Task: estimate the DFT (r2SCAN) result for Ba2Ir3Sn5 (Ibam).
Answer: N(EF) 0.46 per eV per atom

Q: What does r2SCAN+rVV10 give for CH2ClF (P21, #4)?
A: The hole mass along the a-axis is 1.4 m₀ and the hole effective mass along [010] is 15 m₀.

Q: What does r2SCAN+U give for HoYCr2O8 (F222)?
A: The minimum chromium–oxygen bond distance d_min is 1.69 angstrom, the minimum holmium–oxygen bond distance d_min is 2.29 angstrom and the minimum yttrium–oxygen bond distance d_min is 2.30 angstrom.

Q: What does DFT (r2SCAN) give for FeU2S5 (C2/c, #15)?
A: The bulk modulus B is 85 GPa.

Q: What does r2SCAN+U+rVV10 give for Tl3MoBr7 (Cm)?
A: The Mo spin moment magnitude (with SOC) is 2.23 μB.

Task: estimate the r2SCAN+rVV10 shifted to the HSE06 gap result for CeBr2F (R3m, #160).
Answer: n∞ 1.76, ε∞ 3.08, index of refraction at 589 nm 1.78, birefringence Δn at long wavelengths 0.013, birefringence Δn at 589 nm 0.014 and Abbe number 54

Q: What does r2SCAN+rVV10 shifted to the HSE06 gap give for Cs3As2Br6Cl3 (P-3m1, #164)?
A: The computed blueshift of the absorption onset from the bandgap is 0.05 eV, the photon energy at which the direct absorption coefficient reaches 10 μm⁻¹ is 3.13 eV, the linear absorption coefficient (direct transitions, 589 nm) is 0.00 per μm and the maximum theoretical PV efficiency for a 0.5-micrometer-thick absorber (direct absorption only) is 7.4 %.

Task: estimate the r2SCAN+U result for HgCrPuO6 (C2/c, #15).
Answer: Hg 5d PDOS per atom integrated over occupied states 9.7, occupied Hg 5d band center relative to the valence band maximum -5.83 eV, Cr 3d PDOS per atom integrated over occupied states 4.0, occupied Cr 3d band center relative to the valence band maximum -2.69 eV, Pu 6d PDOS per atom integrated over occupied states 1.6 and occupied Pu 6d band center relative to the valence band maximum -4.72 eV

Task: estimate the DFT (r2SCAN) result for NaCm(SO4)2 (P-1, #2).
Answer: DOS effective mass md* of the conduction band 43 m₀, effective DOS Nc (T = 300 K) 7.1e+21 cm^-3, energy separation to the next conduction band of the same spin 0.02 eV, hole effective mass 10 m₀, valence band DOS mass 13 m₀ and hole effective density of states (Nv) at 300 K 1.1e+21 cm^-3

Task: estimate the DFT (r2SCAN) result for CaTeO4 (P2/c, #13).
Answer: effective mass of holes at an angle of 16° to [101] 2.2 m₀, hole effective mass along [010] 5.9 m₀ and effective mass of holes at an angle of 16° to [10−1] 6.0 m₀

As measured, Y2Mo3O12 (P-421m) has a density of 4.79 g/cm³ (tetragonal).
Q: What does DFT (r2SCAN) give for Y2Mo3O12 (P-421m)?
A: The modulus of rigidity is 33.2 GPa, the tensile modulus is 85.2 GPa, the transverse contraction ratio is 0.28, the density ρ is 3.81 g cm⁻³, the bulk modulus B is 65.7 GPa and the universal elastic anisotropy index is 0.04.

Task: estimate the r2SCAN+rVV10 result for BiCmCl6 (C2, #5).
Answer: ⟨q_Bader⟩(Bi) 1.76 e, average Bader charge of Cm 2.05 e and ⟨q_Bader⟩(Cl) -0.64 e

Task: estimate the DFT (r2SCAN) result for TaCo3In2 (P4/mmm, #123).
Answer: minimum tantalum–cobalt bond distance d_min 2.59 angstrom and minimum cobalt–indium bond distance d_min 2.69 angstrom

Q: What does DFT (r2SCAN) give for SrAu4Ge3 (P4/mmm)?
A: The ⟨q_Bader⟩(Sr) is 1.46 e, the ⟨q_Bader⟩(Au) is -0.52 e and the ⟨q_Bader⟩(Ge) is 0.21 e.

Q: What does DFT (r2SCAN) give for MoRhPd (I4mm, #107)?
A: The CIE 1976 lightness is 85, the CIE 1976 a* coordinate is -1, the color parameter b* is 0.00 and the C*ab is 1.

Q: What does DFT (r2SCAN) give for Sr2LaCu9 (R-3m)?
A: The N(EF) is 0.54 per eV per atom.